DFT results

PBEsol predicts that a (101̄1)-oriented surface of Co₆ScGe₆ in P6/mmm (11.3 Å film) has a work function of 4.90 eV.
MACE-MPA-0 (machine-learned potential) gives Nb6Zr2VCr3 in Cmmm a shear modulus (Hill average) of 16.89 GPa, a Young's modulus (Hill average) of 48.87 GPa, a highest zone-centre vibration of the computed cell of 208.5 cm⁻¹, an energy of mixing from Nb2VCr and Nb2ZrCr in the P4/mmm structure of 48.53 meV/atom, a Poisson's ratio (Hill average) of 0.447 and a longitudinal speed of sound in a polycrystal of 4.762 km/s.
r2SCAN predicts that Y₂MgTe₄ in I4₁/amd has a calculated widest gap near the Fermi level of 1.058 eV and a calculated gap between filled and empty levels of 1.058 eV.
HSE06 predicts that the (110) surface of Nb8Au in I4/mmm (13.7 Å film) has a work function of 4.48 eV.